First-principles data

PET-OMat-S (machine-learned potential) predicts that orthorhombic CuCo3 (Cmmm, #65) has a G_H of 80.60 GPa, an E_VRH of 211.0 GPa, a Poisson's ratio (Voigt–Reuss–Hill average) of 0.309, a longitudinal wave velocity of the polycrystalline aggregate of 5.695 km/s, a transverse elastic wave velocity in the polycrystal of 2.993 km/s and a Debye temperature from elastic constants of 446.8 K.

AM05 predicts that ScN (Fm-3m) (on the lattice of TiN) has a density of states within about 0.2 eV of the Fermi energy of 0.047 states/eV per atom.

DFT (PBEsol) gives rutile hafnium oxide ((001)-plane biaxial strain: +1.6%) a (001) out-of-plane strain of -0.966 %.

DFT (PBEsol) predicts that orthorhombic SiGe (Ama2, #40) (-0.8% strain applied along the [100] axis) has a theoretical energy gap of 0.27 eV. As measured, Si0.5Ge0.5 (alloy, amorphous) has an optical gap of 1.45 eV (film, hydrogenated a-Si,Ge:H, about 50 at.% Ge, glow discharge, Tauc plot).

revTPSS gives trigonal Sn3C2Ge (P3m1, #156) (under biaxial strain of -3.6% in the (0001) plane, other dimensions fixed) a theoretical energy gap of 0.00 eV.

DFT (PBEsol) predicts that monoclinic La2K2SiC3O12 (Pm, #6) (under biaxial strain of +2.25% in the (001) plane, other dimensions fixed) has a mean nearest-neighbour distance of 1.609 angstrom, a minimum first-shell coordination distance d_min of C of 1.272 angstrom and a maximum first-shell C–neighbour separation r_max of 1.310 angstrom.

DFT (PBEsol) gives hexagonal VBeN2 (P63/mmc, #194) a V/N of 7.5 Å3/atom.

DFT (PBEsol) predicts that trigonal AlInAsSb (P3m1, #156) (+1% strain applied along the [11-20] axis) (remark: without LO-TO splitting) has a maximum zone-center phonon frequency (no LO-TO splitting) of 292 1/cm.